Simulation summary

Crystal & Symmetry & Case & Method & Remark & Result \\
\hline
interstitial C atom close to the interface between SiO2 and 4H-SiC(1-100) & - & 0.9 Å into the 4H-SiC from interface 1, bonded to 3 C at charge +2, bonded to 3 C + 1 Si at charge -2 & HISS & one site in one model; shallow levels aren't counted; includes a wider rearrangement of the stack; the defect moves or rebonds away from this site & favoured charge state with the Fermi energy at the 4H-SiC VBM 2 e; stable defect charge in the n-type limit (EF = E_CBM) of 4H-SiC -1 e \\
a-InZnO (In:Zn = 1:1) & - & Zn atom (bonded to 4 O and 1 H; to 4 O without the defect; 1.74 Å from the defect) at an O vacancy holding one H (charge -1; as H on metal; the missing O was bonded to 1 In and 2 Zn; nearest metals Zn at 1.7 Å, Zn at 1.9 Å, In at 2.1 Å, Zn at 3.3 Å and Zn at 3.5 Å) & r2SCAN & not checked against measurements; a learned potential made the glass; it may ionize in a larger cell; metals trap two of the electrons, and in HSE06 such forms are almost never as stable as charge +1; without the cell's charged background, about 0.2 eV higher per unit of positive charge; with the core hole its sign may differ & initial-state Zn 1s core-level shift (CLS) from the mean Zn binding energy in the defect-free film 0.58 eV; initial-state Zn 1s core-level shift (CLS) from the same atom's binding energy in the pristine structure 0.48 eV \\
(111)-oriented polar orthorhombic Hf0.5Zr0.5O2 (space group Pca2_1) between short-circuited (0001)-oriented ruthenium electrodes & - & 6 cation layers thick, ordered cation sublattice, hcp Ru matched to the film's in-plane cell, single-domain model with abrupt interfaces, polarization taken relative to cubic fluorite, Mo-substituted first electrode plane at the top interface, polarization pointing toward that interface & LDA on r2SCAN+rVV10 geometries & not checked against measurements & ΔΦB,n,top relative to the unmodified interface -0.64 eV \\
clean p(2×2)-reconstructed Si0.5Ge0.5(100) surface with asymmetric dimers & - & O atom (bonded to H and O) of intact adsorbed H2O2, θ = 0.82 nm⁻² & r2SCAN ΔSCF on r2SCAN+rVV10 geometries & not checked against measurements; one random arrangement of the alloy; at best metastable, as a reacted form is lower & initial-state O 1s core-level shift vs. O bonded to H and O in gas-phase H2O2 1.47 eV \\
clean Ta(110) & - & C atom (in CH3; bonded to 3 H, and to 3 Ta of the surface) of reacted Pt(MeCp)Me3 (split into C8H13Pt (on Ta) and CH3 (on Ta)), θ = 0.81 nm⁻² & RPBE ΔSCF on r2SCAN+rVV10 geometries & not checked against measurements; other products may be lower & C 1s binding energy plus the adsorbate-free surface's work function, minus the 1s binding energy of C bonded to 3 H and Pt in gas-phase Pt(MeCp)Me3 -0.56 eV \\
reaction Rh(cod)(Cp)* → Rh(cyclo[CCHCHCHCH])(cod)* + H* on Rh(211) precovered with 7.9 O per nm² & - & 1.78 nm² cell, cod: 1,5-cyclooctadiene & RPBE//rev-vdW-DF2 & the surface itself rearranges; the layer rearranges into a higher form than its reference, and a lower one may exist & apparent activation barrier, referenced to the gas-phase reactant 3.32 eV; transition-state energy relative to that on the clean surface, both referenced to the gas phase 2.66 eV \\
a-GaZnO (Ga:Zn = 1:2) & - & O atom (bonded to 1 Ga and 3 Zn; 3.92 Å from the defect) at an O vacancy holding two H (charge 0; as two H on metals; the missing O was bonded to 2 Ga and 1 Zn; nearest metals Zn at 1.7 Å, Ga at 2.3 Å, Ga at 2.3 Å, Zn at 3.4 Å and Ga at 3.4 Å) & LAK on r2SCAN geometries & such values missed their lab check; a learned potential made the glass & ¹⁷O quadrupolar coupling constant C_Q -2.20 MHz \\
α-quartz SiO2 & P3221 & Ga on Si's site next to Sn on Si's site, charge 0, spin 1/2, about C1 symmetry, nucleus: Si with 4 O at 1.59 to 1.62 Å, 3.34 Å from the atom with the most spin & HSE06 & the isotropic part lacks core polarization & ²⁹Si a_iso 0.88 MHz; axial component b of the ²⁹Si hyperfine tensor (A∥ = a + 2b) -0.39 MHz \\
Cl on O's site in amorphous Ga2O3 & - & at an O site originally bonded to Ga at 1.86 Å, Ga at 1.86 Å, Ga at 1.91 Å & HSE06 & a learned potential made the glass; not checked against measurements; one site in one model & Fermi level, counted upwards from the conduction band minimum, at which the ion takes two electrons and parts into a neutral O vacancy and a distant ion (charge +1) -0.52 eV \\
CH3 on Al/Sc-terminated Al3Sc(111) with 10.3 preadsorbed Sc atoms per nm² & - & lateral cell area: 1.16 nm² & optB88-vdW//rev-vdW-DF2 & the same calculation in rev-vdW-DF2 missed its lab check on clean surfaces & ΔE_ads (negative for stable adsorption) -2.84 eV; shift in adsorption energy vs. the clean surface (positive if weaker) -0.70 eV \\
a-InGaO (In:Ga = 1:2) & - & O atom (bonded to 2 In and 1 Ga; 3.03 Å from the defect) at an O vacancy (charge 0; the missing O was bonded to 2 In and 1 Ga; nearest metals In at 1.6 Å, Ga at 1.8 Å, In at 2.7 Å, Ga at 3.0 Å and Ga at 3.3 Å) & r2SCAN & such values missed their lab check; a learned potential made the glass & ¹⁷O quadrupolar coupling constant C_Q 5.68 MHz; quadrupolar asymmetry 0.28 \\
the aqueous cleavage of the Si-H bond of Si(SiH3)2F-H (a cluster model of silicon) by NH2O⁻ & - & 3 further explicit waters, etchant at 1 mol/L, associative path & ωB97M-V/SMD//B3LYP-D4 & this method missed its lab check & ΔEel(separated reactants → reactant complex) -35.6 kJ/mol; electronic energy of the first intermediate (adduct) relative to the separated reactants -89.8 kJ/mol; ΔEel(TS2, Si–O formation) vs. separated reactants -54.8 kJ/mol; electronic energy of the addition intermediate Int2 relative to the separated-reactant asymptote -75.5 kJ/mol; electronic energy of the third transition state relative to the separated reactants (Si-H breaks and H transfer) -26.5 kJ/mol; Eel(product complex) − Eel(separated reactants) -156.8 kJ/mol \\